Simulation summary

B2Zr (space group P6/mmm, No. 191), V_B–C complex
functional: DFT-r2SCAN
remark: not checked against measurements
log10 of the vacancy-to-host-atom ratio at which half of the carbon is trapped at 100 °C: -80.5
log10 of the vacancy-to-host-atom ratio at which half of the carbon is trapped at 400 °C: -44.7
log10 of the vacancy-to-host-atom ratio at which half of the carbon is trapped at 800 °C: -28.2

NiSi2 (space group Fm-3m, No. 225), V_Ni–C complex
functional: DFT-r2SCAN
remark: not checked against measurements
log10 of the vacancy-to-host-atom ratio at which half of the carbon is trapped at 100 °C: -21.4
log10 of the vacancy-to-host-atom ratio at which half of the carbon is trapped at 400 °C: -11.9
log10 of the vacancy-to-host-atom ratio at which half of the carbon is trapped at 800 °C: -7.5